Simulation summary

* a-InGaZnO4 model prepared by cooling at 3 K/ps, In atom (bonded to 5 O; to 6 O without the defect; 2.41 Å from the defect) at an O vacancy (charge 0; the missing O was bonded to 1 In and 2 Ga; nearest metals Ga at 1.5 Å, Ga at 1.7 Å, In at 2.4 Å, In at 3.2 Å and Ga at 3.6 Å): LAK on r2SCAN geometries (remark: such values missed their lab check, which had only other elements; a learned potential made the glass) QCC C_Q for In-115 364 MHz
* magnesium-doped tetragonal ZrO2 (space group P42/nmc) with Mg on 6.25% of its cation sites and compensating vacancies on 3.12% of its O sites, σ = 0, single SQS configuration, Zr30Mg2O62: LDA (remark: not checked against measurements) shortest axis of the pseudocubic unit cell 5.026 Å, middle pseudocubic lattice parameter 5.029 Å, largest pseudocubic lattice parameter 5.083 Å
* aqueous conversion of [Co(C3H5O3)(H2O)5]⁺ (octahedral, quartet, ligand bound by 1 carboxyl O, protonated at alcohol O) to [Co(C3H5O3)(H2O)4]⁺ (octahedral, quartet, ligand bound by 1 alcohol OH and 1 carboxyl O, protonated at coordinated alcohol O), balanced by liquid water; ligand, in any protonation state: L-lactate: r2SCAN-D4/SMD//B3LYP-D4 with no outer waters (remark: not checked against measurements) change in standard Gibbs free energy at 25 °C 0.9 kJ mol⁻¹
* cubic aluminum arsenide, oxygen interstitial, net charge -2 per defect, number density 1 x 10^20/cm^3, scattering by free charge carriers excluded: PBEsol (partly with r2SCAN force constants) + T-matrix and Boltzmann transport (remark: the same calculation in r2SCAN missed its lab check on dopants that give free carriers; the defect's scattering is probably a little low) mean inverse phonon lifetime at 0.5 THz from defect-induced force-constant changes alone 0.051 ns⁻¹, mean inverse phonon lifetime at 1 THz from defect-induced force-constant changes alone 0.94 ns⁻¹, mean inverse phonon lifetime at 1.5 THz from defect-induced force-constant changes alone 5.5 ns⁻¹, mean inverse phonon lifetime at 2 THz from defect-induced force-constant changes alone 34 ns⁻¹, mean inverse phonon lifetime at 3 THz from defect-induced force-constant changes alone 120 ns⁻¹, mean inverse phonon lifetime at 4 THz from defect-induced force-constant changes alone 150 ns⁻¹
* Gd,Ce-codoped polar orthorhombic (Pca2_1) Hf0.5Zr0.5O2 with Gd on 6.25% and Ce on 3.12% of the cation sites and compensating vacancies on 1.56% of the O sites, stress-free, one Zr15Hf14Gd2CeO63 SQS, most favourable unconstrained ferroelectric reversal path identified in a cell of 32 f.u.: r2SCAN+rVV10 (remark: not checked against measurements) ferroelectric switching energy barrier 34.8 meV per formula unit
* diamond cubic silicon (space group Fd-3m, cubic), substitutional aluminum neighboring substitutional boron, defect charge -1, electron spin 1/2, point symmetry close to C_3v: PBEsol on HSE06 geometries (remark: probably depends on the cell's size) combined contribution of all aluminum atoms to the net spin magnetisation 0.06 electrons, combined contribution of all boron atoms to the net spin magnetisation 0.13 electrons, combined contribution of all silicon atoms to the net spin magnetisation 0.81 electrons
* lanthanum–germanium co-doped tetragonal Hf0.5Zr0.5O2 (P42/nmc), on 12.5% and 6.25% of cation sites respectively, with 3.12% of O sites vacant as compensation, σ = 0, single SQS configuration, Hf13Zr13La4Ge2O62: HSE06 (remark: not checked against measurements; the tetragonal cell is distorted, and is tetragonal only on average) direction-averaged optical permittivity 4.42
* bcc Mo(110) / one sheet of graphene / CsCl-type NiAl(110) junction, bottom-up order, 19:26:12 commensurate surface cells, strain magnitude ≤ 2.5%, twist of 5° then 8° between successive close-packed rows, sheet zigzag rows taken as its close-packed rows: PBEsol + Landauer transport (remark: the same calculation in r2SCAN missed its lab check on sharp joins of pure metals; an idealized interface) resistance–area product (RA) 10.2 fΩ m², 1 − T̄ for electrons incident from the lower Mo (T̄ = mean transmission probability) 92.3 %, average electron reflection probability on incidence from the upper NiAl 91.3 %, area-normalized Landauer conductance 0.09029 ×10¹⁵ S/m²
* Si0.5Ge0.5(100)-(2×1), with one H on each dimer atom, etch step Cl2(g) → Cl (on a further Ge) + Cl (on a further Si), with the surface's Ge-Si parted (the first reaction of Cl2 near the Ge-Si dimer bond of (*Si)2(*SiH)GeH), 1.22 nm² cell, Ge site starting with one 1.54 Å bond to H and 2.40, 2.41 and 2.44 Å bonds to Si: r2SCAN+rVV10 (remark: this method missed its lab check on barriers; another bond may react more easily; one random arrangement of the alloy) activation energy from the adsorbed state 0.32 eV, transition state energy with respect to the separated reactants 0.06 eV, reverse activation barrier, E_a,rev 3.30 eV, E_a,overall (largest rise from any state to a later one) 0.32 eV
* bare α-Al2O3(0001), ligand transfer O* + MoF6 → O-MoF5* + F*, which hands F to a top Al atom (originally bonded to 3 O), 1.37 nm² cell: rev-vdW-DF2//r2SCAN+rVV10 (remark: not checked against measurements; other bonds change too) reaction energy from the separated reactants to the product -4.00 eV
* the gas-phase dissociative ionization e⁻ + GeO(OH) → GeO + OH⁺ + 2 e⁻: CCSD(T)//ωB97X-D3(BJ) (remark: not checked against measurements) 0 K thermochemical threshold energy 14.46 eV
* rock-salt titanium carbide, silver atom occupying a titanium lattice site: PBEsol (remark: not checked against measurements) formation energy relative to the unstrained crystal at -1.5% hydrostatic volume strain 79 meV, formation energy relative to the unstrained crystal at +1.5% hydrostatic volume strain -78 meV, change in defect formation energy at -2% biaxial strain in the (001) plane 169 meV, change in defect formation energy at +2% biaxial strain in the (001) plane -166 meV, ΔE_f at -1% strain under uniaxial stress along [100] 34 meV, ΔE_f at +1% strain under uniaxial stress along [100] -33 meV
* near-interface oxygen vacancy in a-Al2O3/a-InGaZn4O7, 1.9 Å into the amorphous Al2O3 from interface 1, total charge +2, reaction: H in the O vacancy + H on a nearby anion → the vacancy + H2: r2SCAN + harmonic transition-state theory (remark: one path at one site in one model; the reactants have a lower arrangement; only H's modes are counted; no tunnelling; not checked against measurements) k_f,H/k_f,D at 125 °C 3.7, k_f,H/k_f,D at 400 °C 2.3
* gaseous Fe(C2H4)(CO)4, name: tetracarbonyl(ethylene)iron: ωB97X-D3(BJ) shortest Fe–C bond length (central atom to ligand) 1.799 Å, longest centre–ligand distance r_max(Fe–C) 2.082 Å, narrowest C–Fe–C angle 91 °, maximum C-Fe-C angle 176 °, smallest C-Fe-C2H4 angle 88 degrees, largest C-Fe-C2H4 angle 123 degrees
* Ga dangling bond (backed by three N) with added OH near the interface of Al2O3 on Al0.25Ga0.75N(0001), 0.8 Å into the Al0.25Ga0.75N from its (0001) gallium-face interface with Al2O3 (interface 1): HISS (remark: one site in one model; shallow levels aren't counted; a lower structure may be missing; the passivant also bonds to other atoms) defect charge q stable over the whole Al0.25Ga0.75N bandgap 0.00 e
* Ru (space group P63/mmc), Al-C pair (Al on Ru's site and interstitial C), 96-site supercell, 3.33 Å apart, sharing 3 host neighbours, C beside 6 Ru: r²SCAN (remark: not checked against measurements; the interaction reaches far, so further shells and periodic images may matter) binding energy (positive for attraction) 0.176 eV